Task: estimate the r2SCAN+rVV10 result for decohesion between adjacent (11-20) planes in carbon (C) in P63/mmc (layered graphitic form, cut through a 1.23 Å gap between planes of atoms).
Answer: unrelaxed separation energy at an opening displacement of 0.15 Å 0.622 J m-2, unrelaxed separation energy at an opening displacement of 0.3 Å 2.016 J m-2, unrelaxed separation energy at an opening displacement of 0.45 Å 3.716 J m-2, unrelaxed separation energy at an opening displacement of 0.5 Å 4.303 J m-2, unrelaxed separation energy at an opening displacement of 0.6 Å 5.472 J m-2 and unrelaxed separation energy at an opening displacement of 0.8 Å 7.680 J m-2

Q: What does DD-PBE0 on HSE06 geometries give for the S(Si)–N(Si) center in elemental silicon-I (charge 0, spin 1/2, about C3v symmetry, nucleus: Si with 4 Si at 2.35 to 2.41 Å, 5.92 Å from the atom with the most spin, mean of 6 alike) (remark: the cell is far too small for this state; sensitive to the k-mesh; rough, as it's sensitive to the k-mesh; the isotropic part lacks core polarization)?
A: The Si-29 contact hyperfine constant is -13.1 MHz and the b(²⁹Si) (A∥ = a + 2b) is -0.47 MHz.

Q: What does DFT-HSE06 give for Mg on Al's site next to Zn on Al's site in α-Al2O3 in R-3c (in its lowest form at each charge) (remark: not checked against measurements)?
A: The defect relaxation volume in charge state -1 at EF = E_VBM is 9.1 Å³ and the defect relaxation volume in charge state -1 at EF = E_CBM is 0.9 Å³.

Q: What does RPBE//rev-vdW-DF2 give for adsorbed atomic H on Al/Rh-terminated, (110)-oriented RhAl predosed with O to a coverage of 8.9 × 10¹⁴ atoms/cm² (1.01 nm² of surface per periodic cell) (remark: the same calculation in rev-vdW-DF2 missed its lab check on clean surfaces; the surface itself rearranges; may include a further rebuilding of the surface)?
A: The E_f [reference species: H2(g)] is -0.11 eV and the ΔE_ads relative to the clean surface (positive = weaker adsorption) is 0.26 eV.

Task: estimate the harmonic transition-state theory on RPBE//rev-vdW-DF2 result for the elementary step SiH2Cl2* → SiHCl2* + H* on the Si termination of Mo3Si(110) at 5.9 nm⁻² I precoverage (1.35 nm² of surface per periodic cell) (remark: any barrier to entering the layer is left out).
Answer: log10 of the reactive uptake coefficient at 300 °C, excluding site blocking by the layer -23.3

Q: What does r2SCAN with half a core hole give for an O atom (neighbours Ga at 1.82 Å (which has 4 O), Zn at 1.93 Å (4 O), Ga at 1.93 Å (4 O); 2.91 Å from the defect) at an O vacancy (charge 0; the missing O was bonded to 2 In and 1 Ga; nearest metals Ga at 1.5 Å, In at 1.7 Å, In at 2.2 Å, Ga at 3.3 Å and Ga at 3.5 Å) in amorphous In-Ga-Zn-O (In:Ga:Zn = 1:1:2) (remark: such values missed their lab check; a learned potential made the glass)?
A: The O K-edge NEXAFS onset shift referenced to the same atom without the defect is -0.62 eV and the O K-edge XANES centroid shift (same atom, with defect minus without) is 0.13 eV.

Task: estimate the DD-PBE0 on HSE06 geometries result for Cl on C's site next to interstitial F in 4H-SiC in P63mc (4H polytype, charge +1, spin 1/2, on the hexagonal site of C, about C1 symmetry, nucleus: C with 4 Si at 1.84 to 1.91 Å, 1.84 Å from the atom with the most spin).
Answer: ¹³C isotropic hyperfine parameter a_iso 24.6 MHz, dipolar part of the ¹³C hyperfine interaction, (A∥ − A_iso)/2 1.16 MHz and Voronoi spin population of the atom 0.025 electrons

Q: What does DFT-HSE06 give for the K(Al) defect in Al2SbAs in P-4m2 (alloy with an ordered atomic arrangement)?
A: The shortest K–As separation, defect charge +1 is 3.09 Å, the off-centre displacement of the K atom at charge +1 is 0.98 Å, the shortest K–As separation, defect charge 0 is 2.90 Å, the off-centre displacement of the K atom at charge 0 is 1.05 Å, the shortest K–As separation, defect charge -1 is 2.91 Å and the off-centre displacement of the K atom at charge -1 is 1.08 Å.

Task: estimate the optB86b-vdW on r2SCAN geometries result for beryllium impurity atoms dissolved in metallic rhodium (Rh) in Fm-3m (remark: the same calculation in r2SCAN missed its lab check on differences between solutes).
Answer: equilibrium activation energy for diffusion by the vacancy mechanism, relative to its most stable site 3.21 eV

Q: What does LC-ωPBE-D3(BJ)/SMD//B3LYP-D4 give for F⁻ attack on a GaF2(H2O)-OGa(OH)2(H2O) cluster representing Ga2O3 with Ga–O bond rupture in aqueous medium (3 additional explicit water molecules, 1 M etchant, pathway in which the metal first binds the incoming group) (remark: this method missed its lab check; the change with temperature is unreliable; the metal has fewer neighbors than in many solids, so may react far more easily than its film; the metal may hold too few waters; ωB97M-V's barriers on metals are below measured ones; forms with a further bridge, which can be much lower, were left out)?
A: The log₁₀(k_TST/s⁻¹) per bond (80 °C, [etchant] = 1 M) is 7.6.

Task: estimate the PBEsol on rescaled r2SCAN geometries result for Al on one Ru site paired with F displaced from the center of a second, vacant Ru site in ruthenium metal (Ru) in P63/mmc (3.60 Å pair in a 96-site cell, parent sites 4.27 Å apart, 3 host atoms common to both first shells, F–Ru coordination number 3) (remark: the same calculation in r2SCAN missed its lab check on indium's pairs in Cu and Ag; may include binding to the vacancy beside F; the interaction reaches far, so further shells and periodic images may matter).
Answer: binding energy (positive for attraction) -0.093 eV

Q: What does HSE06 on r2SCAN geometries give for a Zn atom (bonded to 4 O; 2.62 Å from the defect) at interstitial H (charge -1; as a hydroxyl; nearest metals Zn at 2.5 Å, Zn at 2.6 Å, In at 2.7 Å, In at 2.8 Å and In at 3.1 Å) in amorphous In-Ga-Zn oxide (In:Ga:Zn = 1:3:6) (remark: such values missed their lab check; a learned potential made the glass; metals trap two of the electrons, and in HSE06 such forms are almost never as stable as charge +1)?
A: The ⁶⁷Zn NMR quadrupolar coupling parameter C_Q is -13.9 MHz.

Task: estimate the DFT-r2SCAN result for an O atom (bonded to 1 Ga and 3 Zn; 2.84 Å from the defect) at an O vacancy (charge 0; the missing O was bonded to 1 Ga and 2 Zn; nearest metals Ga at 1.5 Å, Zn at 1.5 Å, Zn at 1.8 Å, Ga at 3.1 Å and Zn at 3.2 Å) in gallium zinc oxide (amorphous, 1 Ga per 5 Zn) (remark: not checked against measurements; a learned potential made the glass; with the core hole its sign may differ).
Answer: O 1s binding energy shift without final-state effects, relative to the O average in the defect-free film 0.17 eV and change in the atom's initial-state O 1s binding energy on introducing the defect -0.10 eV

Q: What does HISS give for the V(O)–C(Si) center in alpha-quartz silicon dioxide (spin magnetic moments of 0 and 1 μB in charge states -2 and -3, respectively, metastable in charge state -2) (remark: it has rearranged away from the named sites; an unsure charge correction; from an extrapolated curve; such values missed their lab check)?
A: The relaxation energy in charge state -3, from the equilibrium geometry of charge state -2 is 4.56 eV.

Q: What does r2SCAN on HSE06 geometries give for Cd on In's site in bixbyite In2O3 in Ia-3 (charge 0, spin 1/2, on the In site with 6 O at a mean 2.19 Å, about C2 symmetry, nucleus: In with 6 O at 2.14 to 2.23 Å, 4.33 Å from the atom with the most spin, mean of 2 alike) (remark: the isotropic part lacks core polarization)?
A: The isotropic hyperfine coupling constant a_iso for ¹¹⁵In is -34.0 MHz and the anisotropic ¹¹⁵In hyperfine interaction constant b (A∥ = a + 2b) is -0.67 MHz.

Q: What does DD-r2SCAN give for the V(N)–O(N) center in wurtzite gallium(III) nitride (spin-polarized, total moment 1 μB at charge state +1 and 0 μB at charge state 0)?
A: The configuration-coordinate difference ΔQ between the q = +1 and q = 0 equilibrium geometries is 2.88 amu^½ Å and the peak atomic displacement for the +1/0 charge-state pair is 0.16 Å.